Computed values

According to DFT (r2SCAN), the (10-11) surface of LiAg3 [P63/mmc] (10.1 Å film) has a surface energy γ of 0.9 J/m2. According to DFT (PBE), TaTiHfN₃(112̄0) surface [P3m1] (film thickness 9.2 Å) (remark: doubtful: it includes the strain energy of another functional's geometry) has a surface energy γ of 2.5 J/m2.